Simulation summary

We ran PBEsol on Cd3 Ni3 Te4 in Pm (under biaxial strain of -2.4% in the (010) plane) and found that its lattice constant a is 6.230 Å, its lattice constant b is 4.072 Å, its lattice constant c is 8.521 Å, its density is 7.920 g/cm³, its mean distance to the nearest neighbour is 2.565 Å and its shortest distance from Cd to its first shell of neighbours is 2.536 Å.